Compound & Space group & Case & Method & Remark & Result \\
\hline
ScGaB2O6 & R-3 & - & DFT (r2SCAN) & without LO-TO splitting & highest zone-center phonon frequency 1240 cm-1 \\
SrCa3Ge2 & Pmc21 & electrons & r2SCAN + spin-orbit coupling & The undoped crystal's own electrons and holes change the coefficient by 10 μV/K or more up to 10¹⁸ per cm³ at 900 K, and the second set's often at heavier doping and lower temperature too. Those values hang on the gap, and on giving electrons and holes the same relaxation time. r2SCAN usually makes a gap too narrow. HSE06 gives these bands a gap of 0.81 eV & highest power factor over relaxation time (300 K) 6.5 ×10¹⁰ W/(m K² s); highest power factor over relaxation time (600 K) 22 ×10¹⁰ W/(m K² s); highest power factor over relaxation time (900 K) 37 ×10¹⁰ W/(m K² s) \\
Mg2V3O8 (magnesium vanadium oxide) & C2/m & - & r2SCAN+U & without LO-TO splitting & highest zone-center phonon frequency 723 cm-1 \\
ErRu2Ge2 (erbium ruthenium germanide) & I4/mmm & - & DFT (r2SCAN) & - & mean on site force constant (Er) 57 N/m; mean on site force constant (Ru) 241 N/m; mean on site force constant (Ge) 215 N/m \\